Computed values

When triclinic FeLa5O16Re3 (space group P-1) is calculated with HSE06, the calculated least direct gap is 1.50 eV.
We ran r2SCAN on orthorhombic CCr3Ga (space group Cmcm) and found that its density is 6.66 g/cm³.
When TiTaVIr (space group F-43m) is calculated with r2SCAN, the sizes of spin moments (with spin-orbit coupling, Ti) is 0.23 μB, the sizes of spin moments (with spin-orbit coupling, V) is 1.17 μB and the net spin moment (with spin-orbit coupling) is 0.94 μB per formula unit.
When orthorhombic Na3OPSe3 (space group Cmc21) is calculated with r2SCAN, the volume is 22.8 Å³ per atom.
We ran r2SCAN on orthorhombic Mg3Rh4Sn4 (space group Immm) and found that its formation energy is -0.42 eV per atom.
We ran r2SCAN on tetragonal PdSiZr4 (space group P4/mcc) and found that its volume is 19.8 Å³ per atom.
When tetragonal CIn2Rh6 (space group P4/mmm) is calculated with r2SCAN, the elastic constant (C11) is 339 GPa, the elastic constant (C12) is 135 GPa, the elastic constant (C13) is 187 GPa, the elastic constant (C33) is 257 GPa, the elastic constant (C44) is 108 GPa and the elastic constant (C66) is 78.1 GPa.
We ran r2SCAN+rVV10 on Cs2MgTiS4 (space group Fddd) and found that its electrons per atom (filled shells, Cs 5p) is 6.0, its band centre from the valence band top (filled shells, Cs 5p) is -7.53 eV, its electrons per atom (filled shells, Ti 3d) is 2.7, its electrons per atom (filled shells, S 3p) is 5.0 and its band centre from the valence band top (filled shells, S 3p) is -1.45 eV.
When KCrO3(IO3) (space group P21/c) is calculated with r2SCAN+rVV10, the formation energy is -1.37 eV per atom.
We ran r2SCAN+rVV10 on tetragonal Bi2Cu2O4S2Y (space group I4/mmm) (remark: metallic, and in good metals electrons carry most of the heat) and found that its bulk over shear modulus is 1.84, its longitudinal sound speed is 4.42 km/s, its transverse sound speed is 2.48 km/s, its mean sound speed is 2.76 km/s, its Debye temperature is 328 K and its minimum lattice thermal conductivity is 0.83 W/(m K).
When monoclinic AgBr6Rb2V (space group C2/m) is calculated with r2SCAN+U+rVV10, the energy above hull is 12 meV/atom and the density is 4.36 g/cm³.
When monoclinic IrNi2Y2 (space group C2/c) is calculated with r2SCAN, the volume is 17.9 Å³ per atom.